First-principles data

We ran LAK on r2SCAN geometries on InGaZnO4:Ti (R3m, 11.1% substitution on the Zn site, [Ti] = 1.4×10²¹ cm⁻³) (gallium and zinc occupying different crystal layers, neutral dopant superlattice, r2SCAN cell parameters of the undoped host, SOC excluded) (remark: the same calculation in HSE06 missed its lab check) and found that its rise of the absorption edge (undoped host with as many electrons in rigid bands) is 1.323 eV, its optical effective mass (undoped host with as many electrons in rigid bands) is 0.466 m_e and its unscreened plasma energy (undoped host with as many electrons in rigid bands) is 2.01 eV.